Simulation summary

amorphous SiO2 with a surface OH density of 4.1 nm⁻², C atom (in C6H16HfN2; bonded to 3 H and C; one of 2 alike) of the adsorbed product of the step O-H* + O-Hf(NEtMe)3* → (O)2Hf(NEtMe)2* + HNEtMe (earlier: Hf(NEtMe)4 binds at O-H and loses NEtMe as HNEtMe), at a coverage of 0.69/nm² by r2SCAN+rVV10 (remark: one small patch, and a learned potential made the glass; the surface is metastable, as it has a lower form; the product may have lower forms) → C–H bond length 1.09 angstrom, d_C-C 1.52 angstrom, height along the surface normal, measured from the adsorbate-free slab's topmost heavy atom 0.7 angstrom